Computed values

formula	symmetry	case	theory	calculated band-gap energy [eV]
trigonal Co₂BaF₆	P3̄1m	-	PBEsol+DMFT	6.42
monoclinic C₆H₆S₆	P2₁/c	uniaxially strained by +2.4% along [010]	r2SCANh	3.40
tetragonal La₄SbS₇	P4̄m2	-	HISS	0.00
orthorhombic CH₃SiNO	Pnma	+2% biaxial strain parallel to (001), zero out-of-plane strain	HLE17	6.93